Simulation summary

An O atom (of a hydroxyl; neighbours Zn at 2.04 Å (which has 4 O), In at 2.29 Å (6 O), In at 2.45 Å (6 O); H at 0.986 Å; 0.99 Å from the defect) at interstitial H (charge -1; as a hydroxyl; nearest metals Zn at 2.4 Å, Ga at 2.7 Å, In at 2.8 Å, In at 2.9 Å and Zn at 3.3 Å) in amorphous form of InGaZnO₄ was studied in LAK on r²SCAN geometries (remark: such values missed their lab check; a learned potential made the glass; metals trap two of the electrons, and in HSE06 such forms are almost never as stable as charge +1; includes a lasting rearrangement of the glass; the sign means little, as η is near 1), where its quadrupole coupling C_Q of ¹⁷O equals -4.64 MHz and its field-gradient asymmetry η equals 0.96.

Mg replacing Si in alpha-quartz SiO₂ (charge -1, spin 1/2, about C1 symmetry, nucleus: Si with 4 O at 1.60 to 1.62 Å, 3.5 Å from the atom with the most spin) was studied in HSE06 (remark: HSE06, which gave the structure, may spread the hole too far; the isotropic part lacks core polarization), where its principal ²⁹Si hyperfine value (smallest in size) equals 1.13 MHz, its principal ²⁹Si hyperfine value (middle in size) equals 2.19 MHz and its principal ²⁹Si hyperfine value (largest in size) equals 2.31 MHz.